Simulation summary

## SrPd2Zn2 (space group I4/mmm), (103) slab
r2SCAN results
work function Φ: 3.63 eV

## LuCo3Be2 (space group P6/mmm), wavelength: 633, thickness: 10
PBEsol results
b* component in CIE L*a*b* color space: 10
C*_ab: 10
solar absorption efficiency of a flat surface: 34 %
T_vis (daylight, 10 nm thick film): 28 %
energy width of the hyperbolic regime: 0.00 eV
reflectance difference between polarizations at 633 nm: 12 points